{"formula": "eulytite (bismuth orthosilicate)", "case": "Ir(Si), 1 of 6 replaced", "xc": "HSE06", "calculated E_LUMO − E_HOMO [eV]": 2.465, "net spin magnetisation per cell [Bohr magnetons]": 3, "largest local spin magnetic moment μ_spin [Bohr magnetons]": 1.828}
{"formula": "As4 Ca2 Ni3 Ti1", "sg": "C222", "xc": "TASK", "remark": "doubtful: the average over energy may be far from the value at the Fermi level itself, and can even change the other way", "density of states within about 0.4 eV of the Fermi energy [states/eV per atom]": 0.425}
{"formula": "Se3 Te1 Zn4", "sg": "R3̄m", "xc": "r2SCAN+D3(BJ)", "directionally averaged hole effective mass (harmonic mean) [mₑ]": 0.391, "energy of mixing ΔE_mix (reference states: ZnTe and ZnSe, both in space group R3̄m) [meV atom⁻¹]": 7.125}
{"formula": "Ti5Rh4Pd", "sg": "P4/mmm", "case": "(101) surface, 11.5 Å film", "xc": "HSE06", "calculated bandgap [eV]": 0.00}
{"formula": "Al4 Ge2 Ni1 Y1", "sg": "R3̄m", "case": "(112̄0)-oriented surface, 10.2 Å thick film", "xc": "LDA", "density of states within about 0.2 eV of the Fermi energy [states/eV per atom]": 0.315}
{"formula": "Pd7 Ti1", "sg": "I4/mmm", "case": "(100)-oriented surface, 7.7 Å thick film", "xc": "GGA-PBEsol", "surface energy [J/m^2]": 2.02}
{"formula": "Ag3 Cu9 Ti4", "sg": "Pm3̄m", "xc": "r²SCAN", "volume per atom [A^3/atom]": 13.7}
{"formula": "Ga2 Mg1 Sr1 Zn1", "sg": "I4̄m2", "case": "Cd(Ga), 1 of 10 replaced", "xc": "GGA-PBEsol", "energy of substitution [eV]": 0.54}
{"formula": "magnesium zirconate", "sg": "R3̄", "case": "Li(Mg), 1 of 8 replaced", "xc": "r2SCAN+D3(BJ)-ATM", "calculated largest eigenvalue gap in the neighborhood of the Fermi level [eV]": 5.013, "calculated E_LUMO − E_HOMO [eV]": 0.000}
{"formula": "Al2 Fe25", "sg": "R3̄m", "case": "far configuration", "xc": "r²SCAN", "remark": "doubtful: the cells may differ in a second way, such as a distortion that only some of them made, so their differences needn't come from the stated change", "pair interaction energy E_int (negative values indicate attraction) [eV]": 17.27}
{"formula": "Ag2SiSe3", "sg": "Cmc21", "case": "(100) surface, 6.0 Å film", "xc": "r²SCAN", "ionization energy [eV]": 5.63}
{"formula": "Cd2 Hg4 Se3 Te3", "sg": "Cm", "xc": "HSE12s", "calculated largest eigenvalue gap in the neighborhood of the Fermi level [eV]": 0.388, "calculated E_LUMO − E_HOMO [eV]": 0.388}
{"formula": "Al2 La1 Y4", "case": "thin (112̄0)-oriented layer, ~8 Å thick, indexed on the ordered crystal's axes", "xc": "r²SCAN", "work function [eV]": 3.40}
{"formula": "delta-Pd₂Al₃", "case": "Ge(Pd), doped with 5.56% germanium", "xc": "r²SCAN", "cell parameter a [Å]": 4.233, "lattice parameter c [Å]": 5.157, "avg. dopant–NN distance (11 neighbors) [Å]": 2.769, "relative change in volume per atom [%]": 0.686}
{"formula": "Al1 Hf2 N1", "sg": "R3̄m", "xc": "SevenNet-0 (machine-learned potential)", "remark": "without LO-TO splitting", "ω_max(Γ) [1/cm]": 417}
{"formula": "titanium dioxide", "sg": "P6₃/mmc", "measured": "TiO2 (phase not stated): formation enthalpy = -224.6 kcal/mol", "xc": "vdW-DF-C09", "remark": "doubtful: it includes the strain energy of another functional's geometry", "formation enthalpy [eV/atom]": -3.11}
{"formula": "Fe1 In1 Rh2", "sg": "Fm3̄m", "xc": "HSE12s", "magnetization M [Bohr magnetons per atom]": 1.25}
{"formula": "Mo1 Nb2 O10 W1", "sg": "P4̄m2", "xc": "r2SCAN+rVV10", "calculated bandgap [eV]": 0.00}
{"formula": "Ni3 Ta2", "sg": "P4/nmm", "case": "(100)-oriented surface, 7.8 Å thick film", "xc": "BLYP", "density of states within about 0.2 eV of the Fermi energy [states/eV per atom]": 1.022}
{"formula": "Cs2 Hg1 Sn1 Te4", "sg": "I4̄2m", "case": "(100)-oriented surface, 13.5 Å thick film", "xc": "HSE06", "average nearest-neighbor distance ⟨dNN⟩ [Å]": 3.043, "film thickness measured between the outermost atomic centers [Å]": 12.22, "smallest interatomic separation [Å]": 2.761}
{"formula": "KTlCdSnTe4", "sg": "I222", "xc": "r²SCAN", "me* [mₑ]": 0.32}
{"formula": "Co1 Mo6 Pt1", "sg": "P4/mmm", "case": "Mo(Co) (q = 0), 32-atom simulation cell", "xc": "GGA-PBEsol", "density of states within about 0.4 eV of the Fermi energy [states/eV per atom]": 0.994, "spin polarization near the Fermi level [%]": -3.60, "net spin magnetisation per cell [Bohr magnetons]": 1.494, "largest local spin magnetic moment μ_spin [Bohr magnetons]": 0.452}
{"formula": "Bi1 Na2 Rb1", "sg": "Fm3̄m", "case": "(110)-oriented surface, 14.1 Å thick film", "xc": "HSE06", "ionization energy [eV]": 3.16}
{"formula": "LaRhNiSnAs", "sg": "P4/nmm", "case": "(100) surface, 4.3 Å film", "xc": "r²SCAN", "surface energy [J/m^2]": 1.02}